{"compound": "GaPbF5", "space_group": "#15", "method": "r2SCAN shifted to the HSE06 gap+SOC", "E_onset (direct absorption, α = 1/μm) [eV]": 6.11, "calculated absorption onset relative to the band gap [eV]": 0.20, "E_onset (direct absorption, α = 10/μm) [eV]": 6.24, "α_dir(589 nm) [per μm]": 0.00, "ideal solar cell efficiency for a 0.5 μm thick absorber with direct absorption only [%]": 0.0}
{"compound": "C16H28N2O5S", "space_group": "#1", "method": "r2SCAN+rVV10 shifted to the HSE06 gap", "E_onset (direct absorption, α = 1/μm) [eV]": 6.24, "calculated absorption onset relative to the band gap [eV]": 0.03, "E_onset (direct absorption, α = 10/μm) [eV]": 6.59, "α_dir(589 nm) [per μm]": 0.00, "ideal solar cell efficiency for a 0.5 μm thick absorber with direct absorption only [%]": 0.0}
{"compound": "Tl2HBr3", "space_group": "#15", "method": "r2SCAN+rVV10 shifted to the HSE06 gap", "E_onset (direct absorption, α = 1/μm) [eV]": 3.45, "calculated absorption onset relative to the band gap [eV]": 0.14, "E_onset (direct absorption, α = 10/μm) [eV]": 4.12, "α_dir(589 nm) [per μm]": 0.00, "ideal solar cell efficiency for a 0.5 μm thick absorber with direct absorption only [%]": 1.5}
{"compound": "BaFeH2P3O11", "space_group": "P1", "method": "r2SCAN+U shifted to the HSE06 gap", "E_onset (direct absorption, α = 1/μm) [eV]": 3.96, "calculated absorption onset relative to the band gap [eV]": 0.01, "E_onset (direct absorption, α = 10/μm) [eV]": 4.35, "α_dir(589 nm) [per μm]": 0.00, "ideal solar cell efficiency for a 0.5 μm thick absorber with direct absorption only [%]": 0.0}
{"compound": "C23H14O3", "space_group": "#2", "method": "r2SCAN+rVV10 shifted to the HSE06 gap", "E_onset (direct absorption, α = 1/μm) [eV]": 3.26, "calculated absorption onset relative to the band gap [eV]": 0.04, "E_onset (direct absorption, α = 10/μm) [eV]": 3.32, "α_dir(589 nm) [per μm]": 0.00, "ideal solar cell efficiency for a 0.5 μm thick absorber with direct absorption only [%]": 2.1}
{"compound": "MgNa2GeCl6", "space_group": "#146", "method": "r2SCAN shifted to the HSE06 gap", "E_onset (direct absorption, α = 1/μm) [eV]": 4.84, "calculated absorption onset relative to the band gap [eV]": 0.15, "E_onset (direct absorption, α = 10/μm) [eV]": 4.88, "α_dir(589 nm) [per μm]": 0.00, "ideal solar cell efficiency for a 0.5 μm thick absorber with direct absorption only [%]": 0.0}
{"compound": "V2EuRb3O8", "space_group": "#164", "method": "r2SCAN shifted to the HSE06 gap", "E_onset (direct absorption, α = 1/μm) [eV]": 3.50, "calculated absorption onset relative to the band gap [eV]": 0.05, "E_onset (direct absorption, α = 10/μm) [eV]": 3.64, "α_dir(589 nm) [per μm]": 0.00, "ideal solar cell efficiency for a 0.5 μm thick absorber with direct absorption only [%]": 1.2}
{"compound": "VMgO3", "space_group": "#63", "method": "r2SCAN+U shifted to the HSE06 gap", "E_onset (direct absorption, α = 1/μm) [eV]": 4.35, "calculated absorption onset relative to the band gap [eV]": 0.15, "E_onset (direct absorption, α = 10/μm) [eV]": 4.53, "α_dir(589 nm) [per μm]": 0.00, "ideal solar cell efficiency for a 0.5 μm thick absorber with direct absorption only [%]": 0.0}
{"compound": "ZnBi2F8", "space_group": "#12", "method": "r2SCAN shifted to the HSE06 gap+SOC", "E_onset (direct absorption, α = 1/μm) [eV]": 5.46, "calculated absorption onset relative to the band gap [eV]": 0.15, "E_onset (direct absorption, α = 10/μm) [eV]": 5.63, "α_dir(589 nm) [per μm]": 0.00, "ideal solar cell efficiency for a 0.5 μm thick absorber with direct absorption only [%]": 0.0}
{"compound": "C4H8AgNO4S2", "space_group": "#14", "method": "r2SCAN+rVV10 shifted to the HSE06 gap", "E_onset (direct absorption, α = 1/μm) [eV]": 4.04, "calculated absorption onset relative to the band gap [eV]": 0.22, "E_onset (direct absorption, α = 10/μm) [eV]": 5.84, "α_dir(589 nm) [per μm]": 0.00, "ideal solar cell efficiency for a 0.5 μm thick absorber with direct absorption only [%]": 0.1}
{"compound": "SnCdNa2Br6", "space_group": "#146", "method": "r2SCAN+rVV10 shifted to the HSE06 gap", "E_onset (direct absorption, α = 1/μm) [eV]": 3.39, "calculated absorption onset relative to the band gap [eV]": 0.33, "E_onset (direct absorption, α = 10/μm) [eV]": 3.43, "α_dir(589 nm) [per μm]": 0.00, "ideal solar cell efficiency for a 0.5 μm thick absorber with direct absorption only [%]": 1.6}
{"compound": "WLaO4Br", "space_group": "#12", "method": "r2SCAN shifted to the HSE06 gap", "E_onset (direct absorption, α = 1/μm) [eV]": 4.58, "calculated absorption onset relative to the band gap [eV]": 0.83, "E_onset (direct absorption, α = 10/μm) [eV]": 5.13, "α_dir(589 nm) [per μm]": 0.00, "ideal solar cell efficiency for a 0.5 μm thick absorber with direct absorption only [%]": 0.0}
{"compound": "Nd2(C2O4)3·6H2O", "space_group": "#2", "method": "r2SCAN+rVV10 shifted to the HSE06 gap", "remark": "4f levels left out", "E_onset (direct absorption, α = 1/μm) [eV]": 5.48, "calculated absorption onset relative to the band gap [eV]": 0.56, "E_onset (direct absorption, α = 10/μm) [eV]": 6.28, "α_dir(589 nm) [per μm]": 0.00, "ideal solar cell efficiency for a 0.5 μm thick absorber with direct absorption only [%]": 0.0}
{"compound": "RbMgBr3", "space_group": "P63/mmc", "method": "r2SCAN+rVV10 shifted to the HSE06 gap", "E_onset (direct absorption, α = 1/μm) [eV]": 5.57, "calculated absorption onset relative to the band gap [eV]": 0.34, "E_onset (direct absorption, α = 10/μm) [eV]": 6.35, "α_dir(589 nm) [per μm]": 0.00, "ideal solar cell efficiency for a 0.5 μm thick absorber with direct absorption only [%]": 0.0}
{"compound": "Cs3La2AcS6", "space_group": "C2/m", "method": "r2SCAN+rVV10 shifted to the HSE06 gap", "E_onset (direct absorption, α = 1/μm) [eV]": 3.55, "calculated absorption onset relative to the band gap [eV]": 0.14, "E_onset (direct absorption, α = 10/μm) [eV]": 3.77, "α_dir(589 nm) [per μm]": 0.00, "ideal solar cell efficiency for a 0.5 μm thick absorber with direct absorption only [%]": 1.0}
{"compound": "TaAg3F8", "space_group": "#15", "method": "r2SCAN shifted to the HSE06 gap", "E_onset (direct absorption, α = 1/μm) [eV]": 4.98, "calculated absorption onset relative to the band gap [eV]": 0.78, "E_onset (direct absorption, α = 10/μm) [eV]": 5.46, "α_dir(589 nm) [per μm]": 0.00, "ideal solar cell efficiency for a 0.5 μm thick absorber with direct absorption only [%]": 0.0}